First-principles data

Crystal & Symmetry & Theory & Result & measured \\
\hline
CsAl(CN2)2 & Fdd2 & r2SCAN & crystallographic density D_x 2.43 g/cm³; energy relative to the most stable decomposition products -28 meV/atom; cohesive energy E_c 5.46 eV per atom & - \\
Rb4Zn6Ga4SiBi12 & I-43m & r2SCAN & crystallographic density D_x 7.14 g/cm³; cohesive energy E_c 2.22 eV per atom & - \\
HfSn(BO3)2 & P-1 & r2SCAN & crystallographic density D_x 5.60 g/cm³; cohesive energy E_c 6.56 eV per atom & - \\
LiTlMg4Zn2O8 & I4/mmm & r2SCAN & crystallographic density D_x 5.90 g/cm³; energy relative to the most stable decomposition products 89 meV/atom; cohesive energy E_c 4.38 eV per atom & - \\
Sr3Ti2O6 & Imm2 & r2SCAN & crystallographic density D_x 4.89 g/cm³; energy relative to the most stable decomposition products 24 meV/atom; cohesive energy E_c 6.07 eV per atom; electronic DOS g(E_F) 0.15 per eV per atom & - \\
W4Al3B4 & P42/nmc & r2SCAN+rVV10 & crystallographic density D_x 11.51 g/cm³; energy relative to the most stable decomposition products 22 meV/atom; cohesive energy E_c 6.68 eV per atom; electronic DOS g(E_F) 0.21 per eV per atom & - \\
Ta4Rh2C & Fd-3m & r2SCAN & crystallographic density D_x 14.89 g/cm³; energy relative to the most stable decomposition products 20 meV/atom; cohesive energy E_c 7.77 eV per atom; electronic DOS g(E_F) 0.85 per eV per atom & - \\
CuAuGaAlTe4 & I-4 & r2SCAN & crystallographic density D_x 6.29 g/cm³; energy relative to the most stable decomposition products 23 meV/atom; cohesive energy E_c 3.19 eV per atom & - \\
CsZnBi & P63/mmc & r2SCAN+rVV10 & crystallographic density D_x 5.90 g/cm³; energy relative to the most stable decomposition products -20 meV/atom; cohesive energy E_c 2.05 eV per atom; electronic DOS g(E_F) 0.02 per eV per atom & - \\
Ta3Mo4Re & P4/mmm & r2SCAN & crystallographic density D_x 14.19 g/cm³; energy relative to the most stable decomposition products -8 meV/atom; cohesive energy E_c 6.97 eV per atom; electronic DOS g(E_F) 0.35 per eV per atom & - \\
Sr4V4O11 & Pm & r2SCAN+U & crystallographic density D_x 5.13 g/cm³; energy relative to the most stable decomposition products 31 meV/atom & - \\
calcite-type VBO3 & - & r2SCAN+U & crystallographic density D_x 4.05 g/cm³; energy relative to the most stable decomposition products -41 meV/atom & - \\
TiGe3 & Pm-3m & PBEsol & crystallographic density D_x 6.71 g/cm³; energy relative to the most stable decomposition products 339 meV/atom; electronic DOS g(E_F) 0.78 per eV per atom & - \\
Bi5Al2O12 & C2/m & r2SCAN & crystallographic density D_x 8.57 g/cm³; energy relative to the most stable decomposition products 76 meV/atom; cohesive energy E_c 4.44 eV per atom; electronic DOS g(E_F) 0.30 per eV per atom & - \\
VO2 & C2/m & r2SCAN & crystallographic density D_x 4.45 g/cm³; energy relative to the most stable decomposition products 68 meV/atom; cohesive energy E_c 6.02 eV per atom & VO2 (P21/c): density = 4.65 g/cm³; VO2 (P21/c): cohesive energy = 5.96 eV per atom (heats of formation) \\
SiB4O8 & Pba2 & r2SCAN & crystallographic density D_x 2.82 g/cm³; energy relative to the most stable decomposition products 58 meV/atom; cohesive energy E_c 6.61 eV per atom & - \\
Pd6PH3 & Pmma & r2SCAN & crystallographic density D_x 9.92 g/cm³; energy relative to the most stable decomposition products 35 meV/atom; cohesive energy E_c 3.73 eV per atom; electronic DOS g(E_F) 0.25 per eV per atom & - \\
full-Heusler Fe2TaGa & - & r2SCAN & crystallographic density D_x 11.30 g/cm³; cohesive energy E_c 5.18 eV per atom; electronic DOS g(E_F) 0.399 per eV per atom & - \\
Ca2Sc3N4 & R-3m & PBEsol & crystallographic density D_x 3.49 g/cm³; energy relative to the most stable decomposition products 71 meV/atom; electronic DOS g(E_F) 0.09 per eV per atom & - \\
Cu4GeO4 & P42/nmc & r2SCAN+U & crystallographic density D_x 4.45 g/cm³; energy relative to the most stable decomposition products 142 meV/atom & - \\
Li7I8 & C2/m & r2SCAN+D4 & crystallographic density D_x 4.21 g/cm³; energy relative to the most stable decomposition products 19 meV/atom & - \\
Ba8Mn4O13 & C2 & r2SCAN+U & crystallographic density D_x 5.85 g/cm³ & - \\
Sc4SbI5 & C2/m & PBEsol & crystallographic density D_x 5.24 g/cm³; energy relative to the most stable decomposition products 69 meV/atom; electronic DOS g(E_F) 0.49 per eV per atom & - \\
BaGe2Te5 & P1 & r2SCAN+rVV10 & crystallographic density D_x 5.53 g/cm³; energy relative to the most stable decomposition products 44 meV/atom; cohesive energy E_c 3.39 eV per atom & - \\